First-principles data

Within r2SCAN+rVV10, pyrite-type CuS₂(110)/rhombohedral MoS₂(0001) (remark: this method failed a lab check: work of separation) is found to have a work of separation of 0.28 J/m².